{"formula": "Co2IrSb6", "sg": "P-31m", "case": "193Ir Mössbauer spectrum", "xc": "r²SCAN", "quadrupole splitting (QS) at the Ir site [mm/s]": -0.31, "Vzz(Ir) [×10²¹ V/m²]": -2.04, "(Vxx − Vyy)/Vzz at the Ir site": 0.00}
{"formula": "HfS3", "sg": "P21/m", "xc": "HSE06 with spin–orbit coupling", "intrinsic Seebeck coefficient at 900 K [uV/K]": -313}
{"formula": "orthorhombic YFe2Al", "sg": "Pmma", "xc": "r²SCAN with spin–orbit coupling", "MAE/V [MJ/m³]": 0.39, "magnetocrystalline anisotropy (MCA) [meV per magnetic atom]": 0.085, "magnetocrystalline anisotropy field μ₀H_A [T]": 1.4, "hardness parameter κ": 0.98, "BH_max limit [kJ/m³]": 101}
{"formula": "rhombohedral Ti2Pt3Cu3", "sg": "R32", "xc": "r²SCAN", "Vzz(Pt) [×10²¹ V/m²]": -21.8, "(Vxx − Vyy)/Vzz at the Pt site": 0.40}
{"formula": "trigonal Mg2SiO4", "sg": "P-3m1", "case": "Cl substitutional on O, 6i site at (0.19, 0.81, 0.22), under the growth conditions most favorable for the defect", "xc": "r²SCAN with HSE06 band edges", "formation energy in the +1 charge state with the Fermi level at the valence band maximum [eV]": -1.90, "formation energy in the -1 charge state with the Fermi level at the valence band maximum [eV]": 8.34}
{"formula": "BaIrIn", "sg": "P21/c", "xc": "r²SCAN", "magnitude of the Ir quadrupole coupling constant [MHz]": 477, "max. NQR freq. (Ir) [MHz]": 253}
{"formula": "monoclinic Sr9Cu2Zn4O14", "sg": "C2/m", "case": "neutral Zn-site vacancy, 4i site at (0.39, 0, 0.8), Zn-rich conditions", "xc": "r²SCAN", "formation energy before geometry optimization [eV]": 5.83}
{"formula": "Na4HgP2", "sg": "R-3m", "case": "O on P's site", "xc": "HSE06", "remark": "further charges may be stable", "(+/-) thermodynamic transition level above the valence band edge [eV]": 1.12, "(+/-) thermodynamic transition level below the conduction band edge [eV]": 0.47}
{"formula": "orthorhombic Ca3Sn2O7", "sg": "Cmcm", "case": "holes", "xc": "HSE06 with spin–orbit coupling", "S at carrier concentration 1e+18 cm⁻³ and T = 300 K [uV/K]": 625, "S at carrier concentration 1e+19 cm⁻³ and T = 300 K [uV/K]": 428, "S at carrier concentration 1e+20 cm⁻³ and T = 300 K [uV/K]": 235, "S at carrier concentration 1e+21 cm⁻³ and T = 300 K [uV/K]": 84}
{"formula": "cubic HoPt4In", "sg": "F-43m", "xc": "r²SCAN", "Vzz(Pt) [×10²¹ V/m²]": -31.3, "(Vxx − Vyy)/Vzz at the Pt site": 0.00}
{"formula": "colquiriite-type LiCaGaF6", "case": "n-type carriers", "xc": "r²SCAN with spin–orbit coupling", "(S²σ/τ)_max at T = 900 K [×10¹⁰ W/(m K² s)]": 16}
{"formula": "tetragonal Rb5CoO2Se", "sg": "P4/mmm", "xc": "r²SCAN with spin–orbit coupling", "MAE/V [MJ/m³]": -0.41, "magnetocrystalline anisotropy (MCA) [meV per magnetic atom]": -0.71}